Computed values

Sn3SiO8 (space group P2/m) by r2SCAN -> cell volume per atom 11.0 Å3/atom